{"formula": "D022 niobium trialuminide", "case": "Pb at the Nb position, substitution level 1/9", "xc": "HSE06", "energy of substitution [eV]": 5.73}
{"formula": "Ta2W3C5", "sg": "Cm", "case": "Mo substituting for W (site 2 of 2), 1 in 9", "xc": "WC", "remark": "doubtful: it includes the strain energy of another functional's geometry", "energy of substitution [eV]": 0.00}
{"formula": "CaTi2O4", "sg": "Cmcm", "case": "Sb at the Ti position, substitution level 1/12", "xc": "PET-OMAD-S (machine-learned potential)", "energy of substitution [eV]": 6.07}
{"formula": "PbS", "sg": "P63/mmc", "case": "Bi substituting for Pb, 1 in 18", "xc": "PBEsol", "energy of substitution [eV]": 0.76}
{"formula": "HfMo3Se2Te6", "sg": "P3m1", "case": "Sb at the Te position (site 6 of 6), substitution level 1/24", "xc": "rVV10", "energy of substitution [eV]": 0.84}
{"formula": "La2Ir2Pt2P3", "sg": "I-4m2", "case": "Se at the P position (5-fold site), substitution level 1/12", "xc": "HSE06", "energy of substitution [eV]": 1.46}
{"formula": "Ba4Ga2O", "sg": "P21/m", "case": "Si substituting for Ga (7-fold site), 1 in 8", "xc": "HSE06", "remark": "doubtful: it includes the strain energy of another functional's geometry", "energy of substitution [eV]": 0.09}
{"formula": "Ag8As", "sg": "I4/mmm", "case": "Au at the Ag position (next to 10 Ag and 2 As), substitution level 1/24", "xc": "r²SCAN", "energy of substitution [eV]": -0.11}
{"formula": "SrIr2In2", "sg": "I4/mmm", "case": "Cd at the In position, substitution level 1/10", "xc": "r2SCAN+SOC", "remark": "doubtful: it includes the strain energy of another functional's geometry", "energy of substitution [eV]": 0.63}
{"formula": "Ti4Ni4Ge3Si5", "sg": "Pm", "case": "Pt at the Ni position (site 1 of 4), substitution level 1/8", "xc": "r²SCAN", "energy of substitution [eV]": -0.56}
{"formula": "Ta2WSe4Te2", "sg": "P3m1", "case": "As at the Se position (site 2 of 4), substitution level 1/16", "xc": "r2SCAN+SOC", "remark": "doubtful: it includes the strain energy of another functional's geometry", "energy of substitution [eV]": 1.63}
{"formula": "WSTe", "sg": "P-6m2", "case": "As at the Te position, substitution level 1/8", "xc": "PET-OMAD-S+D3(BJ) (machine-learned potential)", "energy of substitution [eV]": -0.01}
{"formula": "two-layer pseudowollastonite (calcium metasilicate)", "case": "Nb at the Si position (site 1 of 2), substitution level 1/6", "xc": "r²SCAN", "remark": "doubtful: two programs disagree under PBEsol", "energy of substitution [eV]": 3.10}
{"formula": "Mn", "sg": "I-43m", "case": "Ag substituting for Mn (site 4 of 4), 1 in 29", "xc": "r²SCAN", "remark": "doubtful: the cells may be in different spin or electronic states, so their differences needn't come from the stated change", "energy of substitution [eV]": 1.56}
{"formula": "lautite (CuAsS)", "sg": "Pnma", "case": "Pb substituting for As, 1 in 16", "xc": "MACE-MPA-0 (machine-learned potential)", "energy of substitution [eV]": 0.20}
{"formula": "Sn4SbAs2", "sg": "I-42m", "case": "Cd substituting for Sb, 1 in 5", "xc": "HSE06", "energy of substitution [eV]": -0.41}